## rhombohedral Pt3CoKO8 in R-3m
r²SCAN results
shear elastic modulus: 30 GPa
Young's modulus (Y): 76 GPa

## triclinic VNa2IO7 in P-1
r²SCAN+U results
shear elastic modulus: 19 GPa
Young's modulus (Y): 50 GPa

## PaP2 in C2/m
r²SCAN results
shear elastic modulus: 34 GPa
Young's modulus (Y): 93 GPa

## K4CdP2 in R-3m
r²SCAN+rVV10 results
shear elastic modulus: 9 GPa
Young's modulus (Y): 23 GPa

## orthorhombic MnTbSi2 in Cmcm
PBE results
shear elastic modulus: 73.9 GPa
Young's modulus (Y): 184 GPa

## Rb2LiGaF6 in Fm-3m
r²SCAN results
shear elastic modulus: 21.7 GPa
Young's modulus (Y): 57 GPa

## tetragonal PtNiNb in P42nm
r²SCAN results
shear elastic modulus: 60.6 GPa
Young's modulus (Y): 167 GPa

## ScBeSiP in P4/nmm
r²SCAN results
shear elastic modulus: 81 GPa
Young's modulus (Y): 190 GPa

## tetragonal RuTa in P4/mmm
r²SCAN results
shear elastic modulus: 80 GPa
Young's modulus (Y): 218 GPa
experiment: Young's modulus 250 GPa (L1_0)

## monoclinic ScHoO2Cl2 in P21/m
r²SCAN+rVV10 results
shear elastic modulus: 31.3 GPa
Young's modulus (Y): 76.8 GPa

## W2OsB2 in P4/mbm
r²SCAN results
shear elastic modulus: 125.5 GPa
Young's modulus (Y): 338 GPa

## hexagonal W2Li2P3Cl in P63/mmc
r²SCAN results
shear elastic modulus: 53.1 GPa
Young's modulus (Y): 134 GPa

## cubic LaLiRb2Br6 in Fm-3m
r²SCAN results
shear elastic modulus: 8 GPa
Young's modulus (Y): 21 GPa

## NdMg3 in P63/mmc
PBE results
shear elastic modulus: 11 GPa
Young's modulus (Y): 31 GPa

## tetragonal gadolinium vanadate (GdVO4) in I41/amd
r²SCAN+rVV10 results
shear elastic modulus: 49 GPa
Young's modulus (Y): 131 GPa

## Pd6PbTe2 in I4mm
r²SCAN results
shear elastic modulus: 30 GPa
Young's modulus (Y): 82 GPa